DFT results

HSE06 run on Mg3Y3AuCu2(10-10) (#189), 6.4 Å slab finished: density of electronic states g(E) within roughly 0.2 eV on either side of the Fermi level = 0.779 states/eV per atom
PET-OMat-S (machine-learned potential) run on In4AlP4Sb (#44) finished: B0 = 57 GPa
r2SCAN run on Ba2SrZn (P4mm), (110) surface, 5.7 Å film finished: density of electronic states g(E) within roughly 0.2 eV on either side of the Fermi level = 1.264 states/eV per atom
PBEsol run on SrLaAs2O8 (I-4), Pb substituting for As (site 1 of 2), 1 in 4 finished: density of electronic states g(E) within roughly 0.4 eV on either side of the Fermi level = 0.846 states/eV per atom
r2SCAN+rVV10 run on SrNi4O8 (R-3m) finished: max. atomic spin moment ms = 1.686 μ_B
rVV10 run on Hf2Zr2S5Te3 (#6), ultrathin sheet, 3-layer slab (remark: doubtful) finished: electron work function = 5.2 eV
r2SCAN+SOC run on Hf5MoSi4 (P4/m), neutral Hf interstitial, 30-atom cell finished: density of electronic states g(E) within roughly 0.4 eV on either side of the Fermi level = 0.471 states/eV per atom
PET-OMat-S (machine-learned potential) run on MgScIr2Ga2 (P-3m1), (11-20) surface, 8.7 Å film finished: surface energy σ = 1.4 J m⁻²
r2SCAN run on NiCuSn6 (#148) finished: ΔEf = 0.1 eV atom⁻¹
rVV10 run on 2H-NbSe2 (#194), Ge_Se, 1 of 16 replaced (remark: doubtful: the cells may differ in a second way, such as a distortion that only some of them made, so their differences needn't come from the stated change) finished: density of electronic states g(E) within roughly 0.4 eV on either side of the Fermi level = 0.672 states/eV per atom
PBEsol run on ZrSnO4(001) (#15), 5.7 Å slab finished: surface energy σ = 1.5 J m⁻²
rMS-RPBEl run on SrGeF, (11-20) film, about 8 Å thick (on the ordered crystal's own axes), with Si for the outermost Ge finished: electron affinity = 2.6 eV
HSE06 run on Ag2GaS3 (#9) (remark: doubtful: it includes the strain energy of another functional's geometry) finished: ΔEf = -0.3 eV atom⁻¹
r2SCAN run on Ce3InC (#166), Ge_In, 1 of 7 replaced finished: density of electronic states g(E) within roughly 0.4 eV on either side of the Fermi level = 1.176 states/eV per atom, spin polarization ratio near the Fermi energy = 48.38 %, total spin magnetic moment of the cell = 16.72 μ_B, max. atomic spin moment ms = 0.742 μ_B
PET-OMat-S (machine-learned potential) run on HoCo2Si2 (I4/mmm) finished: volume = 15 A^3/atom
PBEsol run on Sc4RhNi2Zn (#166) finished: density of electronic states g(E) within roughly 0.4 eV on either side of the Fermi level = 0.677 states/eV per atom
HSE06 run on Ag2Cu3In(010) (#8), 7.6 Å slab finished: electron work function = 4.1 eV
N12-SX run on CaYIr(110) (#216), 7.1 Å slab finished: electron affinity = 2.8 eV
PBEsol run on ZnCN2 (#5), Ge_N, 1 of 16 replaced finished: substitution energy E_sub = 4.0 eV
PET-OMat-S (machine-learned potential) run on TaCo6Al (#187), Al_Co^{×} (site 2 of 2), 24-atom cell, μi = μi(pure element) finished: E_form = -0.6 eV
TPSS run on zinc-blende CdS, Se_S, 1 of 16 replaced finished: calculated largest eigenvalue gap in the neighborhood of the Fermi level = 1.187 eV, calculated HOMO-LUMO energy gap ΔEHL = 1.187 eV; vs lab value: undoped CdS (sphalerite, F-43m): band gap 2.42 eV (298 K)
r2SCAN run on Ca2Ni4PAs3 (C222) finished: lattice parameter along the a axis = 5.752 Å, lattice parameter b = 5.776 Å, c = 9.472 Å
r2SCAN run on Ba2CaTaO6 (#12) finished: lattice parameter along the a axis = 10.42 Å, lattice parameter b = 6.004 Å, c = 6.052 Å, theoretical density = 6.365 g/cm3, mean nearest-neighbour (NN) spacing = 2.170 Å, conventional-cell β = 125.4 deg
optB88-vdW run on zeta′-Au5Sn, Y_Sn, 1 of 4 replaced (remark: doubtful: it includes the strain energy of another functional's geometry) finished: substitution energy E_sub = -3.1 eV
HSE06 run on Hg6ZnSe3Te4 (#8), V_Te^{×} (site 1 of 4), 42-atom cell, μi = μi(pure element) (remark: doubtful: it includes the strain energy of another functional's geometry) finished: E_form = 1.9 eV
BEEF-vdW run on Ta2Nb2Se3S3 (#6) finished: density of electronic states g(E) within roughly 0.4 eV on either side of the Fermi level = 0.457 states/eV per atom, Nb4Se3S3–Ta4Se3S3 mixing energy (Pm endmembers as reference) = -5.517 meV/atom
r2SCAN run on Mg3Y3Au2Cu(10-10) (#189), 6.5 Å slab finished: density of electronic states g(E) within roughly 0.2 eV on either side of the Fermi level = 0.877 states/eV per atom
r2SCAN+D3(BJ) run on Hf2TiTe6 (#12), ultrathin sheet, number of layers: 1 finished: electron work function = 4.9 eV
sX-LDA run on BaTa2As2O11 (R-3m), Ge substituting for As, 12.5% Ge finished: total spin magnetic moment of the cell = 1 μ_B
HISS run on MnFe6CoB4 (Cmm2), neutral Mn-on-B antisite (next to 2 B, 2 Co, 4 Fe and 2 Mn), 36-atom cell finished: density of electronic states g(E) within roughly 0.4 eV on either side of the Fermi level = 0.229 states/eV per atom, spin polarization ratio near the Fermi energy = -14.06 %, total spin magnetic moment of the cell = 62.58 μ_B, max. atomic spin moment ms = 3.408 μ_B
PBEsol run on VPt3, (001) film, about 9 Å thick ({0001} on the underlying hexagonal axes), with Pd for the outermost Pt finished: density of electronic states g(E) within roughly 0.2 eV on either side of the Fermi level = 0.853 states/eV per atom, spin polarization ratio near the Fermi energy = 34.89 %, max. atomic spin moment ms = 1.006 μ_B
AM05 run on Ag5Al (#123), Al_Ag^{×} (site 3 of 3), 24-atom host supercell, Ag-rich regime (remark: doubtful: it includes the strain energy of another functional's geometry) finished: E_form = -0.2 eV